HSE06 predicts that CsSc<sub>2</sub>F<sub>7</sub> (Cmmm, #65) has a theoretical smallest direct gap of 8.20 eV and a theoretical E<sub>g</sub> (with SOC) of 7.92 eV.
HSE06 predicts that FrSbO<sub>3</sub> (R-3, #148) has a theoretical smallest direct gap of 4.37 eV, a theoretical E<sub>g</sub> (with SOC) of 4.14 eV and a theoretical direct gap E<sub>g</sub>,dir with spin-orbit coupling included of 4.27 eV.